Calculated properties

Calculations on S at the Σ5 (210)[001] symmetric tilt grain boundary in fcc Ir (one solute atom per 0.83 nm²) with r²SCAN (remark: only its sign was checked against measurements; the fracture surfaces are metastable) yield a Rice-Wang strengthening energy per solute atom (positive = strengthening, negative = embrittling), solute in its most stable site on either fracture surface of -3.58 eV and a solute-induced change in work of separation, with the solute at its most stable site on either fracture surface of -0.69 J/m².
Calculations on the product complex of the gas-phase ligand exchange Ti(CH3)2Cp2 + AlH3 → TiH(CH3)Cp2 + AlH2(CH3) (singlet) with PW6B95-D3(BJ)//ωB97X-D3(BJ) (remark: not checked against measurements) yield a ΔH(298 K) relative to separated reactants of -125.8 kJ mol⁻¹.
With ωB97M-V//r2SCAN+rVV10, we obtain for the reaction HfCl4 → HfCl3* + Cl* at a full inhibitor layer of trimethoxy(phenyl)silane (bound by SiPh(OMe)3 + H* → SiC8H11O2* + CH4O; 2.5 per nm²) on amorphous HfO₂ film surface with an areal OH density of 6.7/nm² (1.19 nm² cell) (remark: not checked against measurements; one patch of a glass that a learned potential made) a reaction energy to the adsorbed products, relative to the separated reactants of 0.13 eV.
Calculations on a (0001)-cut slab of B4 (wurtzite, P63mc) GaN with 7 cationic layers and vacuum on both sides (bare) with PBEsol on r2SCAN+rVV10 geometries (remark: not checked against measurements; unsure, as the film's gap is nearly or fully closed in r2SCAN+rVV10) yield an E_vac(P+ face) − E_vac(P− face) of -2.16 eV.
Calculations on the reaction Si-O + H2O → Si-OH + H-O of one molecule with one Si-O bond in a-SiOₓ (x = 1.5, Si₄₄O₆₆ model) (at one 1.6 Å bond picked as typical, with the attacked Si bonded to 4 O, and the leaving O to 2 Si at an angle of 156° to the bond, with the molecule beside it, before it reacts) with r2SCAN+rVV10 (remark: the glass is a bond-switching model) yield an atoms-in-molecules (AIM) charge on the Si undergoing attack of 3.28 e, an AIM charge on the departing oxygen atom of -1.63 e, a net atomic charge of the molecule's O from Bader analysis of -1.35 e and a Bader charge of the transferred hydrogen of 0.67 e.
With HSE06 on r2SCAN+rVV10 geometries, we obtain for polar orthorhombic (Pca2_1) Hf₀.₅Zr₀.₅O₂, Al on 12.5% of cation sites, Ti on 6.25% of cation sites, compensating O vacancies on 3.12% of O sites (stress-free, one quasi-random Hf13Zr13Al4Ti2O62 cell, uniform polarization reversal with the polar and spacer layers swapping roles) (remark: not checked against measurements; a more distorted form of the stress-free polar phase is lower) an energy barrier to polarisation reversal, ΔEb of 36.1 meV per formula unit.
With ωB97M-V//ωB97X-D3(BJ), we obtain for the gas-phase dissociative electron attachment e⁻ + MgCp(NHMe) → Mg(NHMe)⁻ + Cp (remark: not checked against measurements) a thermochemical threshold at 0 K of 2.51 eV.
With B2GP-PLYP-D3(BJ)//ωB97X-D3(BJ), we obtain for gaseous MoCl3(OiPr) (name: trichloro(isopropoxo)molybdenum) (remark: the singlet is spin-contaminated, so the true gap is probably about twice this) a singlet–triplet splitting ΔEST (singlet minus triplet, no ZPE) of 0.35 eV.
With rev-vdW-DF2, we obtain for N-precovered Mo(110) (8.0 N per nm²) with adsorbed MoBr₃ (1.12 nm² cell) (remark: this method missed its lab check on clean surfaces; an adsorbed state may be short-lived) an adsorption energy E_ads (negative = bound) of -4.25 eV.
With r2SCAN+rVV10, we obtain for Hf(NEtMe)4 adsorbed on hydroxylated bixbyite Y2O3(111), with 3.1 bridging OH per nm² (coverage 0.52 per nm², intact) (remark: at best metastable, as a reacted form is lower in r2SCAN+rVV10; a bond of the surface opens) a net Bader charge of the adsorbate of -0.15 e and a shift in the local vacuum level above the surface upon adsorption of 0.23 eV.
With HSE06-D3(BJ)//r2SCAN+rVV10, we obtain for the reaction H2(g) + F* → H* + HF(g) (exchange with a surface group; the two bonds swap partners) at a surface Ge atom on fluorine-terminated Ge(111) surface (1.25 nm² cell) (remark: not checked against measurements) a transition-state energy relative to the adsorbed state of 1.63 eV and an energy of the transition state above the separated reactants of 1.58 eV.
Calculations on an O atom (bonded to 3 In and 1 Ga; 2.89 Å from the defect) at interstitial H (charge +1; as a hydroxyl; nearest metals Zn at 2.5 Å, In at 2.6 Å, Ga at 2.6 Å, Zn at 2.6 Å and Zn at 2.8 Å) in a-InGaZnO₄ (low density, 4.75 g/cc) with HSE06 on r2SCAN geometries (remark: such values missed their lab check; a learned potential made the glass; includes a lasting rearrangement of the glass) yield an oxygen-17 quadrupolar coupling C_Q of 1.10 MHz.
With ωB97M-V//ωB97X-D3(BJ), we obtain for gaseous InCl(OSiMe3) (name: chloro(trimethylsiloxo)indium) (remark: not checked against measurements) an ionization energy (adiabatic) of 7.44 eV.
Calculations on the band of the Si-H stretch of SiH bonded to three Si (3 modes per cell) at the reacting site before the step N-H* + HfCl4 → N-HfCl3* + HCl on Si(100)-2×1 saturated with one NH₂ and one H per dimer (NH₂ groups aligned on one side of the row) (1.2 nm² cell) with r2SCAN+rVV10 yield an intensity-weighted harmonic frequency ΣI_iω_i/ΣI_i of 2127 cm-1, a ν_anh (Morse estimate) of 2045 cm-1 and a harmonic band position after H → D exchange of 1530 cm-1.
With ωB97M-V//ωB97X-D3(BJ), we obtain for the gas-phase dissociation InH3(py)⁺ (in loosely held pieces) → InH3⁺ (as loosely held pieces) + pyridine (py: pyridine) (remark: not checked against measurements) an E_diss at 0 K of 3.03 eV.
With LDA on rescaled PBEsol geometries, we obtain for the (303̄1) surface plane of ruthenium metal (Ru) in P6₃/mmc (unreconstructed, terrace ending in a close pair of planes, vicinal to (10-10), lowest-energy edge termination in PBEsol, whose least coordinated atom is Ru with 8 neighbours) (remark: not checked against measurements) a surface energy per unit area of 3.6 J/m².